r2SCAN gives Au2InGaO6 [C2/c] an effective mass of electrons along the crystallographic b axis of 0.42 m0, an electron m* at 15° relative to the c axis of 4.5 m0 and a m_e* at 15° from the (100) plane normal of 5.5 m0.
r²SCAN+rVV10 gives triclinic (H₃O)Br·2H₂O [P1] an electron effective mass m_e* at 5° from the (001) normal of 0.41 m0, a conduction-band effective mass at 6° to the b direction of 0.44 m0 and a m_e* at 5° from the (100) plane normal of 0.45 m0.
r²SCAN+rVV10 predicts that CsRb2Ca2Cl7 [I4/mmm] has an electron eff. mass (ab plane) of 0.46 m0 and an electron effective mass m_e* along the c direction of 0.55 m0.
r²SCAN+rVV10 predicts that C15H15N3S [P-1] has a m_e* at 4° from a of 1.1 m0, an effective electron mass at 8° to the [01−1] direction of 3.5 m0 and an effective electron mass at 14° to the [011] direction of 23 m0.
r2SCAN predicts that orthorhombic ZrHgTlF₇ [Cmcm] has an effective mass of electrons along the crystallographic a axis of 0.73 m0, an effective mass of electrons along the crystallographic b axis of 0.85 m0 and an electron effective mass m_e* along the c direction of 1.0 m0.
r2SCAN predicts that orthorhombic PbHgP₁₄ [Pnma] has an electron effective mass m_e* along the c direction of 0.70 m0, an effective mass of electrons along the crystallographic b axis of 1.1 m0 and an effective mass of electrons along the crystallographic a axis of 2.0 m0.
r²SCAN+rVV10 predicts that monoclinic YCsI₄ [C2/c] has an electron m* at 7° relative to the c axis of 1.1 m0, an effective mass of electrons along the crystallographic b axis of 3.8 m0 and a m_e* at 7° from the (100) plane normal of 5.3 m0.
r2SCAN predicts that tetragonal Hf₂SrBaO₆ [I-42m] has an electron eff. mass (ab plane) of 0.79 m0 and an electron effective mass m_e* along the c direction of 0.43 m0.